reactant-side complex (gas-phase ligand exchange, RhF₆ + AlH(CH₃)₂ → RhHF₅ + Al(CH₃)₂F), on the quartet potential energy surface
functional: PW6B95-D3(BJ)//ωB97X-D3(BJ)
remark: not checked against measurements
ΔH_298 with respect to the isolated reactants: -368.4 kJ mol⁻¹